Calculated properties

r²SCAN+rVV10 predicts that LiTlSb₂ (Pmmm) has a formation energy per atom of -0.2 eV per atom.
r²SCAN+U predicts that Cu₂NiSiO₅ (C2/m) has a formation energy per atom of -1.6 eV per atom.
r²SCAN gives SrLaFe2N3 (C2) a formation energy per atom of -0.9 eV per atom.
r²SCAN gives KAcZr2O6 (Cm) a formation energy per atom of -3.5 eV per atom.
r²SCAN predicts that BiF3 (Pmmn) has a formation energy per atom of -2.5 eV per atom. Experimentally, BiF3 (cubic, Fm-3m) has a formation enthalpy of -910.4 kJ/mol (298 K).
r²SCAN gives LaAl₃P₄ (Ama2) a formation energy per atom of -0.7 eV per atom.
r²SCAN predicts that YInS₂ (R3̄m) has a formation energy per atom of -1.6 eV per atom.
r²SCAN+rVV10 predicts that NaZr₂S₃Cl₃ (P31m) has a formation energy per atom of -1.9 eV per atom.
r²SCAN gives SrLa3Cd2 (P4/mmm) a formation energy per atom of -0.2 eV per atom.
GGA-PBEsol gives Ba(SCN)₂ (Pnnm) a formation energy per atom of -0.4 eV per atom.
r²SCAN+rVV10 gives Rb₃TaO₄ (Pmn2₁) a formation energy per atom of -2.4 eV per atom.
GGA-PBEsol predicts that BaNi₂P₂ (I4/mmm) has a formation energy per atom of -0.9 eV per atom.
r²SCAN gives Nb₃ReOs₂ (P3̄m1) (no spin) a formation energy per atom of -0.2 eV per atom.
r²SCAN predicts that Cs₂CaSnO₄ (I4̄) has a formation energy per atom of -2.1 eV per atom.
r²SCAN+rVV10 gives Sr₂Ta₂O₇ (Cmc2₁) a formation energy per atom of -3.4 eV per atom.
vdW-DF-cx predicts that SnTaS₂ (R3̄m) has a formation energy per atom of -0.9 eV per atom.
r²SCAN gives MgZn₃Ti₂O₈ (C2/m) a formation energy per atom of -2.6 eV per atom.
r²SCAN predicts that Pd₂₆Al₂₇ (Pm3̄m) has a formation energy per atom of -0.9 eV per atom.
r²SCAN predicts that Na₂SrPt₃H₉ (P3̄m1) has a formation energy per atom of -0.5 eV per atom.
r²SCAN+D4 predicts that As₅Te₇I (Cm) has a formation energy per atom of 0.0 eV per atom.
r²SCAN gives ZrGa (I4₁/amd) a formation energy per atom of -0.7 eV per atom.
GGA-PBE gives antiperovskite Ti₃InN a formation energy per atom of -0.9 eV per atom.
r²SCAN+rVV10 predicts that Ba₃MnN₃ (P6₃/m) has a formation energy per atom of -0.9 eV per atom.
DFT-LDA predicts that Sr2Nb2O7 (Cmc21) has a formation energy per atom of -3.3 eV per atom.
r²SCAN+rVV10 gives Hg₉O₂ (C2/m) a formation energy per atom of -0.1 eV per atom.
r²SCAN predicts that Cs₂Y₂W₃O₁₃ (C2/c) has a formation energy per atom of -2.7 eV per atom.
r²SCAN predicts that Pd₂Cu₃Zn₄In (R3̄m) has a formation energy per atom of -0.3 eV per atom.
GGA-PBE predicts that ThIrAu (I4/mmm) has a formation energy per atom of -0.8 eV per atom.
r²SCAN predicts that ScRh₃B₂ (Cm) has a formation energy per atom of -0.7 eV per atom.
GGA-PBEsol predicts that LuH (R-3m) has a formation energy per atom of -0.5 eV per atom.
HSE gives SrZnAsH (P3m1) a formation energy per atom of -0.8 eV per atom.
r²SCAN gives FeN4 (Fd-3m) a formation energy per atom of 0.1 eV per atom.